Calculated properties

DFT-LDA run on CaYIr3Rh in R3m (remark: doubtful: it includes the strain energy of another functional's geometry) finished: ΔHf = -0.63 eV atom⁻¹
DFT (PBEsol) run on ordered Al0.5Ga0.5 in Cm finished: ΔHf = 0.16 eV atom⁻¹
r2SCAN meta-GGA run on Ca3P2O8 in C2/m finished: ΔHf = -3.12 eV atom⁻¹ [expt.: Ca3P2O8 (β (low-temperature form), R3c): formation enthalpy -3.285 eV/atom (298 K)]
PET-MAD-S 1.6 (machine-learned potential) run on Zn2SnSiP4 in I-4 finished: ΔHf = -0.33 eV atom⁻¹
r2SCAN+D3(BJ) run on AgAuBr2Cl2 in P-1 finished: ΔHf = -0.52 eV atom⁻¹
HSE06 hybrid DFT run on Ni3InSn2 in P6/mmm (remark: doubtful: it includes the strain energy of another functional's geometry) finished: ΔHf = -0.32 eV atom⁻¹
DFT-LDA run on Ag2Au3Zn in P4/mmm finished: ΔHf = -0.13 eV atom⁻¹
DFT (PBEsol) run on Ti2Ru5Ir in Amm2 finished: ΔHf = -0.29 eV atom⁻¹
HSE06 hybrid DFT run on RhCu4 in I4/mmm (remark: doubtful: it includes the strain energy of another functional's geometry) finished: ΔHf = 0.06 eV atom⁻¹
DFT (PBEsol) run on LaAgO3 in R-3c finished: ΔHf = -1.75 eV atom⁻¹
PET-OMat-S (machine-learned potential) run on ordered HgSe0.75S0.25 in Amm2 finished: ΔHf = -0.15 eV atom⁻¹
r2SCAN+D3(BJ) run on SiGe5P6 in Cm finished: ΔHf = -0.03 eV atom⁻¹
vdW-DF-cx run on Hf3Zr2TiAu3Cu3 in Cmm2 (remark: doubtful: it includes the strain energy of another functional's geometry) finished: ΔHf = -0.35 eV atom⁻¹
r2SCAN meta-GGA run on Mg3CuZn2 in P4/mmm finished: ΔHf = -0.07 eV atom⁻¹
MS-PBEl run on CsNaLa2O4 in P-6m2 finished: ΔHf = -2.57 eV atom⁻¹
WC run on KRb2Sc3Te6 in Cm (remark: doubtful: it includes the strain energy of another functional's geometry) finished: ΔHf = -1.23 eV atom⁻¹